Calculated properties

RuOF2 [P21/c]
functional: r2SCAN shifted to the HSE06 gap
refractive index along the a axis at 589 nm: 2.25
n(589 nm, E ⊥ ab): 3.24
n$_b$(589 nm): 4.18

YSCl [Pmmn, no. 59]
functional: r2SCAN+rVV10 shifted to the HSE06 gap
refractive index along the a axis at 589 nm: 2.14
n$_b$(589 nm): 2.26
n$_c$(589 nm): 2.05

Cs2Ac2PuO6 [C2/m]
functional: r2SCAN shifted to the HSE06 gap
principal refractive index at 589 nm (axis nearly normal to the ab plane): 1.76
n$_b$(589 nm): 1.86
n(589 nm) at 8° from the a axis: 1.87

Cs$_3$TbY$_2$S$_6$ [C2/m, no. 12]
functional: r2SCAN+rVV10 shifted to the HSE06 gap
n(589 nm, E ⊥ ab): 2.22
refractive index along the a axis at 589 nm: 2.29
n$_b$(589 nm): 2.29

K2Pa2O5F2 [I4/mmm]
functional: r2SCAN shifted to the HSE06 gap with spin–orbit coupling
ordinary-ray index of refraction at a wavelength of 589 nm: 1.79
n$_c$(589 nm): 1.71

C18H10Cl4N2 [P-1]
functional: r2SCAN+rVV10 shifted to the HSE06 gap
n(589 nm) at 29° from the a axis: 1.81
n(589 nm) at 18° from c: 1.99
n (λ = 589 nm, E at 29° to b): 2.11

LaMoBO$_6$ [P2$_1$, no. 4]
functional: r2SCAN shifted to the HSE06 gap
n$_b$(589 nm): 2.04
n(589 nm) at 17° from c: 2.05
n(589 nm) at 25° from the a axis: 2.06

MoS$_2$ [P$\bar{6}$m2, no. 187]
functional: r2SCAN+rVV10 shifted to the HSE06 gap
ordinary-ray index of refraction at a wavelength of 589 nm: 4.64
n$_c$(589 nm): 2.85
experiment: MoS2 (2H, P63/mmc): refractive index = 4.336 (at 852 nm, in the basal plane); MoS2 (molybdenite, P63/mmc): refractive index = 4.7 (at 589.3 nm)

C$_{14}$H$_9$BrN$_2$O$_2$ [P2$_1$, no. 4]
functional: r2SCAN+rVV10 shifted to the HSE06 gap
n(589 nm) at 12° from c: 1.89
n$_b$(589 nm): 1.96
n(589 nm) at 20° from the a axis: 1.99

LiAl$_2$(OH)$_6$Cl layered double hydroxide
functional: r2SCAN+rVV10 shifted to the HSE06 gap
ordinary-ray index of refraction at a wavelength of 589 nm: 1.53
n$_c$(589 nm): 1.58

C$_2$H$_6$TeSBr$_4$ [P$\bar{1}$, no. 2]
functional: r2SCAN+rVV10 shifted to the HSE06 gap
n(589 nm) at 25° from c: 2.41
n (λ = 589 nm, E at 13° to b): 2.53
n(589 nm) at 17° from the a axis: 2.54

Hg3VO2F6 [C2/m]
functional: r2SCAN+U+rVV10 shifted to the HSE06 gap
n(589 nm) at 27° from the a axis: 1.79
n(589 nm) at 40° from c: 2.05
n$_b$(589 nm): 2.07

Ba$_2$U(SH)S$_4$ [Cmc2$_1$, no. 36]
functional: r2SCAN+rVV10 shifted to the HSE06 gap
refractive index along the a axis at 589 nm: 2.44
n$_b$(589 nm): 2.52
n$_c$(589 nm): 2.27

Na$_4$Cr$_2$O$_8$·3H$_2$O [Fdd2, no. 43]
functional: r2SCAN shifted to the HSE06 gap
refractive index along the a axis at 589 nm: 1.84
n$_b$(589 nm): 1.85
n$_c$(589 nm): 1.83

KPu2Cl7 [Cmmm]
functional: r2SCAN+rVV10 shifted to the HSE06 gap
refractive index along the a axis at 589 nm: 1.71
n$_b$(589 nm): 1.72
n$_c$(589 nm): 1.69

C8H7N3O3S [P-1]
functional: r2SCAN+rVV10 shifted to the HSE06 gap
n(589 nm) at 35° from the a axis: 1.55
n (λ = 589 nm, E at 28° to b): 2.03
n(589 nm) at 55° from the a axis: 2.17

La$_2$Bi$_4$O$_9$ [P$\bar{3}$c1, no. 165]
functional: r2SCAN shifted to the HSE06 gap
ordinary-ray index of refraction at a wavelength of 589 nm: 2.43
n$_c$(589 nm): 2.38

CsK2AlAs2 [Ibam]
functional: r2SCAN+rVV10 shifted to the HSE06 gap
refractive index along the a axis at 589 nm: 3.09
n$_b$(589 nm): 2.96
n$_c$(589 nm): 2.97

C6H6Cl2FeN2S2 [C2/c]
functional: r2SCAN+rVV10 shifted to the HSE06 gap
n$_b$(589 nm): 1.72
n(589 nm) at 40° from the a axis: 1.88
n(589 nm) at 34° from c: 2.05

Ba$_3$MnSn$_2$O$_9$ [P$\bar{3}$m1, no. 164]
functional: r2SCAN+U shifted to the HSE06 gap
ordinary-ray index of refraction at a wavelength of 589 nm: 2.39
n$_c$(589 nm): 2.37

KAlCr2O8 [P-3m1]
functional: r2SCAN shifted to the HSE06 gap
ordinary-ray index of refraction at a wavelength of 589 nm: 2.08
n$_c$(589 nm): 2.10

C₆H₄CdNO₅P [#14]
functional: r2SCAN+rVV10 shifted to the HSE06 gap
n(589 nm, E ⊥ ab): 1.67
n$_b$(589 nm): 1.81
refractive index along the a axis at 589 nm: 1.89

AgNi$_2$F$_6$ [P$\bar{1}$, no. 2]
functional: r2SCAN+U shifted to the HSE06 gap
n(589 nm) at 43° from the a axis: 1.67
n (λ = 589 nm, E at 40° to b): 2.02
n(589 nm) at 34° from c: 2.09

KNbOCl4 [C2]
functional: r2SCAN+rVV10 shifted to the HSE06 gap
n$_b$(589 nm): 1.93
n(589 nm) at 47° from c: 2.05
n(589 nm) at 29° from the a axis: 2.07

Cs$_2$LaPuSe$_4$ [P2/m, no. 10]
functional: r2SCAN+rVV10 shifted to the HSE06 gap
principal refractive index at 589 nm (axis nearly normal to the ab plane): 2.21
n(589 nm) at 3° from the a axis: 2.37
n$_b$(589 nm): 2.41

NaAt·2H2O [P-1]
functional: r2SCAN+rVV10 shifted to the HSE06 gap
n (λ = 589 nm, E at 13° to b): 1.74
n(589 nm) at 12° from the a axis: 1.77
principal refractive index at 589 nm (axis nearly normal to the ab plane): 1.78

Li$_{10}$N$_3$At [P$\bar{6}$m2, no. 187]
functional: r2SCAN shifted to the HSE06 gap
ordinary-ray index of refraction at a wavelength of 589 nm: 2.44
n$_c$(589 nm): 2.40

Sr4N2BrCl [R-3m]
functional: r2SCAN shifted to the HSE06 gap
ordinary-ray index of refraction at a wavelength of 589 nm: 2.18
n$_c$(589 nm): 2.19

C$_{12}$H$_{17}$BO$_4$S [P$\bar{1}$, no. 2]
functional: r2SCAN+rVV10 shifted to the HSE06 gap
n(589 nm) at 57° from the a axis: 1.55
n (λ = 589 nm, E at 21° to b): 1.76
n(589 nm) at 33° from the a axis: 1.81

Li8PoO6 [R-3]
functional: r2SCAN shifted to the HSE06 gap
ordinary-ray index of refraction at a wavelength of 589 nm: 1.98
n$_c$(589 nm): 2.02

BaPd$_2$S$_4$ [P2$_1$/m, no. 11]
functional: r2SCAN shifted to the HSE06 gap
principal refractive index at 589 nm (axis nearly normal to the ab plane): 3.43
n$_b$(589 nm): 3.55
n(589 nm) at 10° from the a axis: 3.88

Ba$_6$Zn$_6$ZrS$_{14}$ [I4/mcm, no. 140]
functional: r2SCAN+rVV10 shifted to the HSE06 gap
ordinary-ray index of refraction at a wavelength of 589 nm: 2.44
n$_c$(589 nm): 2.52